Computed values

NbSn2 [Fddd], (011) surface by r2SCAN+rVV10 => surface energy 1.30 J/m²
InSr2N [Pmma] by r2SCAN+rVV10 => net magnetization 0.00 μB per atom
LuYPt2 [Fm-3m], (110) surface by r2SCAN => surface energy 1.15 J/m²
ScTlS2 [P6_3/mmc], (0001) facet by r2SCAN+rVV10 => surface energy 0.33 J/m²
TiTl2TeO6 [R3] by r2SCAN+rVV10 => cell volume per atom 16.6 Å3/atom
β-gallium oxyhydroxide by r2SCAN => shallow-donor binding energy in the hydrogenic effective-mass approximation 38.83 meV, donor Bohr radius 15.6 Å, static dielectric constant for point-charge screening 11.8
Sr2PO3N [C2/m] by r2SCAN => ρ 4.62 g/cm3, decomposition energy (negative if stable) 62 meV/atom, E_coh per atom 5.48 eV/atom
(111) facet of Pt (50 °C, 100 Pa) by PBE => lowest exchange energy Eex with the second layer 0.00 eV, OH + H activation energy (Ea) 0.24 eV, log₁₀(t_clean/s) 3.21